According to DFT (r2SCAN), HfVMn in Imma has a nearest neighbours (V–V) of 2.55 Å, a nearest neighbours (V–Mn) of 2.56 Å and a nearest neighbours (Hf–V) of 2.97 Å.
At the r2SCAN+rVV10 level, C₁₈H₁₅AlCl₃P in #2 shows a nearest neighbours (C–H) of 1.08 Å, a nearest neighbours (C–C) of 1.39 Å, a nearest neighbours (C–P) of 1.80 Å and a nearest neighbours (Al–Cl) of 2.12 Å.
According to r2SCAN+rVV10, MgGa2TeSe3 in P1 has a nearest neighbours (Ga–Se) of 2.42 Å, a nearest neighbours (Mg–Se) of 2.58 Å and a nearest neighbours (Ga–Te) of 2.60 Å.
At the DFT (r2SCAN) level, SrSb₂B₄O₁₂ in #15 shows a nearest neighbours (B–O) of 1.35 Å, a nearest neighbours (Sb–O) of 1.95 Å and a nearest neighbours (Sr–O) of 2.70 Å.
At the r2SCAN+rVV10 level, GaTeS₃ in #14 shows a nearest neighbours (Ga–S) of 2.23 Å and a nearest neighbours (Te–S) of 2.38 Å.
According to DFT (r2SCAN), ZnSc₃C in #74 has a nearest neighbours (Sc–C) of 2.26 Å and a nearest neighbours (Sc–Zn) of 2.79 Å.
According to DFT (r2SCAN), InPtBa₂O₆ in #225 has a nearest neighbours (Pt–O) of 1.99 Å, a nearest neighbours (In–O) of 2.13 Å and a nearest neighbours (Ba–O) of 2.91 Å.
According to r2SCAN+U+rVV10, CrCs₂Br₂Cl₂ in #64 has a nearest neighbours (Cr–Cl) of 2.40 Å, a nearest neighbours (Cr–Br) of 2.59 Å and a nearest neighbours (Cs–Cl) of 3.51 Å.
According to DFT (r2SCAN), Al₂S₃ (aluminium sulphide) in #9 has a nearest neighbours (Al–S) of 2.18 Å.
According to DFT (r2SCAN), SrTaO2N in C2221 has a nearest neighbours (Ta–N) of 1.97 Å, a nearest neighbours (Ta–O) of 2.01 Å and a nearest neighbours (Sr–O) of 2.60 Å.
At the DFT (r2SCAN) level, ReLi₂Na₃O₆ in #12 shows a nearest neighbours (Re–O) of 1.88 Å, a nearest neighbours (Li–O) of 2.14 Å and a nearest neighbours (Na–O) of 2.27 Å.
At the DFT (r2SCAN) level, Ru₃MgLa₂Sr₂O₁₂ in #1 shows a nearest neighbours (Ru–O) of 1.94 Å, a nearest neighbours (Mg–O) of 2.04 Å, a nearest neighbours (La–O) of 2.42 Å and a nearest neighbours (Sr–O) of 2.47 Å.
According to DFT (r2SCAN), In₂Ag₅Ca in #71 has a nearest neighbours (Ag–In) of 2.74 Å, a nearest neighbours (Ag–Ag) of 2.85 Å and a nearest neighbours (Ca–Ag) of 3.38 Å.
According to DFT (r2SCAN), La₂W₂O₁₃Te₂ in #2 has a nearest neighbours (W–O) of 1.75 Å, a nearest neighbours (Te–O) of 1.85 Å and a nearest neighbours (La–O) of 2.39 Å.
At the DFT (r2SCAN) level, Ag₂Pd₁₅Ca₂ in #166 shows a nearest neighbours (Pd–Pd) of 2.62 Å, a nearest neighbours (Ag–Ag) of 2.68 Å and a nearest neighbours (Ca–Pd) of 3.17 Å.
According to r2SCAN+U, ULaBa₂O₆ in #87 has a nearest neighbours (U–O) of 2.16 Å, a nearest neighbours (La–O) of 2.37 Å and a nearest neighbours (Ba–O) of 2.79 Å.
According to r2SCAN+rVV10, C₁₂H₈AgAsF₆N₄S in #2 has a nearest neighbours (C–H) of 1.08 Å, a nearest neighbours (C–N) of 1.32 Å, a nearest neighbours (C–S) of 1.71 Å, a nearest neighbours (As–F) of 1.74 Å and a nearest neighbours (Ag–N) of 2.23 Å.
At the r2SCAN+rVV10 level, K₃SbSe₃S in #161 shows a nearest neighbours (Sb–S) of 2.35 Å, a nearest neighbours (Sb–Se) of 2.50 Å and a nearest neighbours (K–S) of 3.12 Å.
At the r2SCAN+rVV10 level, C₇H₇BBr₂O₄ in #2 shows a nearest neighbours (H–O) of 0.98 Å, a nearest neighbours (C–H) of 1.08 Å, a nearest neighbours (C–O) of 1.23 Å, a nearest neighbours (B–O) of 1.36 Å, a nearest neighbours (C–C) of 1.38 Å and a nearest neighbours (C–Br) of 1.89 Å.
At the DFT (r2SCAN) level, GaZnPd₂Mg in #11 shows a nearest neighbours (Zn–Ga) of 2.54 Å, a nearest neighbours (Pd–Ga) of 2.58 Å and a nearest neighbours (Mg–Pd) of 2.62 Å.
At the r2SCAN+rVV10 level, ZrRb₂Br₈ in #12 shows a nearest neighbours (Br–Br) of 2.41 Å, a nearest neighbours (Zr–Br) of 2.63 Å and a nearest neighbours (Rb–Br) of 3.29 Å.
At the DFT (r2SCAN) level, PtMo₅Nb₆ in #71 shows a nearest neighbours (Nb–Mo) of 2.76 Å and a nearest neighbours (Nb–Pt) of 2.82 Å.
At the r2SCAN+rVV10 level, Ba3Sb2P in P-62m shows a nearest neighbours (P–P) of 2.29 Å, a nearest neighbours (Sb–Sb) of 2.88 Å and a nearest neighbours (Ba–P) of 3.24 Å.
At the r2SCAN+U level, CoCu₂O₄ in #227 shows a nearest neighbours (Co–O) of 1.93 Å and a nearest neighbours (Cu–O) of 1.99 Å.
At the r2SCAN+U level, NpPbCsCl₆ in #74 shows a nearest neighbours (Np–Cl) of 2.74 Å, a nearest neighbours (Pb–Cl) of 2.84 Å and a nearest neighbours (Cs–Cl) of 3.42 Å.
According to DFT (r2SCAN), Pd₉Zr₂Sc in #123 has a nearest neighbours (Zr–Pd) of 2.79 Å, a nearest neighbours (Pd–Pd) of 2.81 Å and a nearest neighbours (Sc–Pd) of 2.82 Å.
According to DFT (r2SCAN), Ga₃AuPt₄Ca₂ in #115 has a nearest neighbours (Pt–Ga) of 2.42 Å, a nearest neighbours (Pt–Au) of 2.70 Å and a nearest neighbours (Ca–Pt) of 3.07 Å.
According to DFT (r2SCAN), Sn₂LaBa₃O₉ in #164 has a nearest neighbours (Sn–O) of 2.02 Å, a nearest neighbours (La–O) of 2.32 Å and a nearest neighbours (Ba–O) of 2.97 Å.
At the r2SCAN+rVV10 level, Hg₃SeO₁₀Te₂ in #4 shows a nearest neighbours (Se–O) of 1.65 Å, a nearest neighbours (Te–O) of 1.88 Å and a nearest neighbours (Hg–O) of 2.05 Å.
At the r2SCAN+rVV10 level, AgBiIn4Se8 in R3m shows a nearest neighbours (Ag–Se) of 2.59 Å, a nearest neighbours (In–Se) of 2.62 Å and a nearest neighbours (Bi–Se) of 2.83 Å.
According to DFT (r2SCAN), Ti₂CdSrO₆ in #15 has a nearest neighbours (Ti–O) of 1.79 Å, a nearest neighbours (Cd–O) of 2.13 Å and a nearest neighbours (Sr–O) of 2.51 Å.
According to r2SCAN+rVV10, UCeCs₂Se₆ in #225 has a nearest neighbours (U–Se) of 2.67 Å, a nearest neighbours (Ce–Se) of 2.82 Å and a nearest neighbours (Cs–Se) of 3.88 Å.